Computed values

Calculations on a neutral Se vacancy (site 2 of 2) in Mo2VSe2Te4 (P3m1) (36-atom cell, from the pure elements) with DFT-LDA (remark: doubtful: it includes the strain energy of another functional's geometry) yield a formation energy of 1.76 eV.
Calculations on the (100) face of Sc1 Te2 Y2 (P4/mbm, #127) (12.0 Å thick film) with r²SCAN yield a work function of 3.48 eV.
Calculations on Fe1 Mn3 Si4 (R3, #146) with PBEsol+DMFT yield a largest lasting moment of a d shell in the paramagnet of 0.708 μB and a largest instantaneous moment of a d shell of 1.991 μB.
Calculations on an indium substitutional on aluminum (In$_{Al}$) (next to 6 Al, 2 Ir and 5 Pd) in Al4 Ir1 Pd3 (R3, #146) (1 in every 16 substituted) with DFT-LDA (remark: doubtful: it includes the strain energy of another functional's geometry) yield a substitution energy of 1.42 eV.
With PBEsol+D3(BJ), we obtain for a germanium substitutional on antimony (Ge$_{Sb}$) in Al3 As1 P1 Sb1 (P3m1, #156) ((0001) biaxial strain ε$_{∥}$ = +2.4% (ordered-cell indexing), 1 of 4 sublattice sites) (remark: doubtful) a net spin moment of the cell of 0.000 μB and a largest spin moment on one atom of 0.000 μB.
Calculations on Co2 Ru5 (R$\bar{3}$m, #166) with GGA-PBEsol (remark: without LO-TO splitting) yield a highest zone-center phonon frequency of 269 cm-1.
With r²SCAN, we obtain for a neutral Sb vacancy (site 4 of 4) in In8PAs3Sb4 (Pm) (32-atom cell, from the pure elements) a formation energy of 2.53 eV.
Calculations on a silicon substitutional on tin (Si$_{Sn}$) in stannite-type Cu$_{2}$HgSnSe$_{4}$ (1 in every 5 substituted) with HSE (remark: doubtful: it includes the strain energy of another functional's geometry) yield a substitution energy of -0.16 eV.
With GGA-PBEsol, we obtain for a germanium substitutional on nitrogen (Ge$_{N}$) in C1 K1 N1 O1 (R3m, #160) (1 in every 16 substituted) a lattice constant a of 4.185 Å, a lattice constant c of 15.89 Å, a mean distance from the doped site to its nearest neighbour of 1.796 Å and a change in volume per atom of 2.692 %.
Calculations on Sn1 Ti1 Zr1 (P4/nmm, #129) with PET-OMAD-S (machine-learned potential) yield a lowest optical phonon at the zone centre (negative if imaginary) of 85.71 cm⁻¹.
With SevenNet-0 (machine-learned potential), we obtain for Hf2 Rh3 Zr3 (Immm, #71) (remark: doubtful: it relaxed to a cell whose proportions differ from the given one's by over 8%) a volume of 19.0 Å³/atom.
Calculations on a lead substitutional on indium (Pb$_{In}$) in Au5 In1 (P4/mmm, #123) (1 in every 4 substituted) with r2SCAN+SOC yield a density of states within about 0.4 eV of the Fermi level of 0.328 states/eV per atom.